Simulation summary

Al₆Ni₂Pt₃Rh (space group I4mm)
functional: SevenNet-0 (machine-learned potential)
remark: doubtful: the cell and its end members may not have kept one structure
excess enthalpy over a mechanical mixture of P4/mmm Rh₂NiAl₃ and P4/mmm Pt₂NiAl₃: -8.594 meV/atom